Calculated properties

We ran LAK on TlVC2 (R3m) and found that its computed band gap is 0.57 eV.
We ran PBEsol on ordered AlP$_{0.5}$As$_{0.5}$ (P$\bar{4}$m2) and found that its orientationally averaged effective hole mass (harmonic average) is 0.290 mₑ.
We ran PBE+D3(BJ) on ordered SnS$_{1.5}$Se$_{0.5}$ (P3m1) and found that its electron band mass is 0.33 mₑ.
When Ba$_{2}$SrZr$_{3}$O$_{9}$ (Cmmm) is calculated with MACE-MPA-0+D3(BJ) (machine-learned potential) (remark: without LO-TO splitting), the maximum zone-center phonon frequency (no LO-TO splitting) is 782 cm⁻¹.
We ran r2SCAN on Mg$_{2}$TaSb$_{3}$O$_{12}$ (Cmm2) and found that its orientationally averaged effective hole mass (harmonic average) is 1.609 mₑ, its G$_{VRH}$ is 104.8 GPa, its modulus of elasticity (Hill average) is 264.9 GPa, its Poisson's ratio (Hill) is 0.265 and its polycrystalline longitudinal sound velocity is 7.134 km/s.
When ordered Sr$_{0.5}$Ca$_{0.5}$Te (R$\bar{3}$m) is calculated with LDA, the E$_{form}$ is -1.74 eV atom⁻¹.
We ran LDA on Sn$_{6}$S$_{5}$Se (Amm2) (-1% isotropic strain within the (001) plane) and found that its volume per atom is 22.7 A^3/atom.
We ran LDA on potassium nitrate phase IV (Pnma) and found that its maximum first-shell bond length around oxygen is 1.253 Å.
We ran PET-OMAD-S (machine-learned potential) on TiSiC$_{2}$ (P6$_{3}$mc) (+2% biaxial (0001) strain at constant perpendicular cell length) and found that its strain energy is 11.92 meV/atom and its mean in-plane normal stress in the tension-positive convention is 7.801 GPa.
When B20 CoGe (P213) (at 10 GPa) is calculated with LDA (remark: without LO-TO splitting), the maximum zone-center phonon frequency (no LO-TO splitting) is 323 cm⁻¹.
We ran MACE-MPA-0 (machine-learned potential) on TaNb$_{3}$C$_{2}$N$_{2}$ (R$\bar{3}$m) (+1.6% isotropic strain within the (0001) plane) and found that its strain energy is 7.058 meV/atom and its mean in-plane normal stress in the tension-positive convention is 6.413 GPa.
We ran PBE+D3(BJ) on SnSSe (P63mc) (+0.75% biaxial strain in the (0001) plane) (remark: without LO-TO splitting) and found that its maximum zone-center phonon frequency (no LO-TO splitting) is 312 cm⁻¹.
When InGa$_{3}$Al$_{2}$N$_{6}$ (Pm) (uniaxially strained by +2% along [010], zero transverse strain) is calculated with PBEsol (remark: doubtful), the orientationally averaged effective hole mass (harmonic average) is 0.513 mₑ.
When antiperovskite Sc3InB (Pm-3m) is calculated with SCAN, the average DOS within approximately ±0.2 eV of the Fermi level is 0.795 states/eV per atom.
When CuCo$_{2}$Ni (Pmm2) is calculated with MACE-MPA-0 (machine-learned potential), the volume per atom is 11.2 A^3/atom.
When ordered ZnS$_{0.5}$Se$_{0.5}$ (P3m1) is calculated with HSE06@PBE, the computed band gap is 2.50 eV.